First-principles data

At the r²SCAN level, W interstitial in a-SiO$_{2}$ (defect charge +1, ensemble average over cells) (remark: a learned potential made the glass) shows a W Bader charge, initial configuration of migration of 1.42 e, a net spin moment at the start of migration of 2 Bohr magnetons, a nearest-neighbour distance of W in the initial state of migration of 1.88 Å and a glass strain energy at the initial minimum of the migration path of 8.01 eV. At the r²SCAN level, W interstitial in a-Al$_{3}$O$_{3}$N (in the 0 charge state, mean over the most stable site of each cell) (remark: a learned potential made the glass) shows an electrons lost by W according to Bader charge analysis of 0.04 e and a total spin magnetic moment of 2 Bohr magnetons. According to r²SCAN, gallium-site tungsten (W$_{\mathrm{Ga}}$) in ZB gallium(III) arsenide (charge -1, atom: W with 4 As at 2.42 to 2.43 Å, part of the defect) has a net Bader charge on W in the ground state of 0.70 e. At the r²SCAN level, W interstitial in a-GeSe (defect charge 0, ensemble average over cells) (remark: a learned potential made the glass; a saddle is unconfirmed) shows a Bader net charge q$_{B}$ of W at the top of the migration barrier of 1.07 e, a M$_{tot}$ at the migration TS of 1 Bohr magnetons, a distance between W and the closest neighboring atom in the activated state of migration of 2.40 Å and a strain energy of the amorphous host at the migration saddle point of 5.44 eV.